We ran HSE06-D3(BJ)//r2SCAN+rVV10 on the reaction Hf(NMe2)4 → HfC8H24N4(H)* (in which the surface's O-H bond parts, with what it took from the surface in brackets; Hf(NMe2)4 = tetrakis(dimethylamido)hafnium) at a full inhibitor layer of iodoethane (bound by EtI → C2H5* + I*; 1.7 per nm²) on amorphous HfO$_{2}$ with 6.7 OH/nm² (1.19 nm² cell) (remark: not checked against measurements; one patch of a glass that a learned potential made; other bonds change too) and found that its reaction energy (from the separated reactants to the adsorbed products) is -2.12 eV. When conversion of the ring species cyclo[CH$_{2}$CH$_{2}$CH$_{2}$CH$_{2}$CH$_{2}$CH$_{2}$CH$_{2}$CH]* to cyclo[CH$_{2}$CH$_{2}$CH$_{2}$CH$_{2}$CH$_{2}$CH$_{2}$CHCH]* with release of H* onto Cu(111) is calculated with r2SCAN+rVV10//rev-vdW-DF2 (remark: not checked against measurements), the reaction energy (each species adsorbed separately) is -0.34 eV. When CH$_{3}$CHCH$_{2}$(ads) → CH$_{2}$CHCH$_{2}$(ads) + H(ads) on Rh(111) at a CO precoverage of 9.9 nm⁻² (1.01 nm² cell) is calculated with r2SCAN+rVV10//rev-vdW-DF2 (remark: not checked against measurements; the slab's lower magnetic state isn't used), the reaction energy (each species adsorbed separately) is -0.30 eV. When Ru(C$_{2}$H$_{5}$)(CO)$_{2}$* → Ru(C$_{2}$H$_{5}$)(CO)* + CO* on Ru(0001) is calculated with r2SCAN+rVV10//rev-vdW-DF2 (remark: this method puts whole depositions too far uphill), the reaction energy (each species adsorbed separately) is -0.09 eV. We ran ωB97M-V//r2SCAN+rVV10 with a CCSD(T) cluster correction on the reaction ethanedithiol → C2H5S2* + H* (by S-H scission, opening one of the surface's Si-O bonds; ethanedithiol = 1,2-ethanedithiol) on methylated amorphous SiO2 (a model of SiOCH), with 2.8 Si-CH3 and 1.4 OH per nm² (1.45 nm² cell) (remark: not checked against measurements; one patch of a glass that a learned potential made; the slab may have a lower form) and found that its reaction energy (from the separated reactants to the adsorbed products) is -0.36 eV. We ran r2SCAN+rVV10 on the reaction RuCpEt(CO)2 → C9H9O2Ru* + H* (by C-H scission; RuCpEt(CO)2 = dicarbonyl(cyclopentadienyl)(ethyl)ruthenium) on clean molybdenum (110) surface (1.12 nm² cell) (remark: not checked against measurements) and found that its reaction energy (from the separated reactants to the adsorbed products) is -5.01 eV. When the reaction AsH3 → AsH2* + H* (opening one of the surface's Si-Si bonds) on Si(110) surface with each topmost Si atom capped by one hydrogen atom (1.25 nm² cell) is calculated with ωB97M-V//r2SCAN+rVV10 (remark: not checked against measurements), the reaction energy (from the separated reactants to the adsorbed products) is 0.04 eV. We ran r2SCAN+rVV10//rev-vdW-DF2 on the surface reaction CHCHCHCHCH* + O* ⟶ CHCHCHCHC* + OH* on the Co(0001) slab (remark: not checked against measurements) and found that its reaction energy (each species adsorbed separately) is 0.24 eV. We ran optB88-vdW//rev-vdW-DF2 on the dissociation step *Sc(CH$_{3}$)Br$_{2}$ → *ScBr$_{2}$ + *CH$_{3}$ on the (111) facet of Al$_{3}$Sc terminated by both Al and Sc (remark: this method puts whole depositions too far uphill) and found that its reaction energy (each species adsorbed separately) is 0.16 eV. We ran optB88-vdW//rev-vdW-DF2 on the dissociation of adsorbed CH$_{2}$CHCCH$_{2}$ into adsorbed CH$_{2}$CCHCH and H on Ir(111) (remark: not checked against measurements) and found that its reaction energy (each species adsorbed separately) is 0.13 eV. We ran RPBE//rev-vdW-DF2 on the reaction SiH3SiH2SiH2* → SiH3SiH2* + SiH2* on Si/Ti-terminated C54-TiSi2(131) (axes a < b < c) (remark: not checked against measurements; a bond is so stretched that an adsorbate may be little more than its pieces; an adsorbate has partly split) and found that its reaction energy (each species adsorbed separately) is -0.75 eV. When the reaction SiH2I2* → SiHI2* + H* on Si-terminated TiSi(210) (axes b < c < a) is calculated with r2SCAN+rVV10//rev-vdW-DF2 (remark: not checked against measurements; a bond is so stretched that an adsorbate may be little more than its pieces), the reaction energy (each species adsorbed separately) is -0.12 eV. When loss of one F atom from adsorbed MoF$_{5}$ to the surface, forming MoF$_{4}$* and F*, on Si-terminated MoSi$_{2}$(112) in the tetragonal phase is calculated with rev-vdW-DF2 (remark: this method puts whole depositions too far uphill), the reaction energy (each species adsorbed separately) is -0.96 eV. We ran rev-vdW-DF2//r2SCAN+rVV10 on the reaction SiMe3* → SiMe2* + Me* (further dissociation; following SiMe3(NMe2) → SiMe3* + NMe2*; the grafted Si is bonded to three W of the surface) on pristine W(110) surface (1.13 nm² cell) (remark: not checked against measurements) and found that its reaction energy is 0.05 eV and its reaction energy (to the product, at the best site found) is -0.32 eV.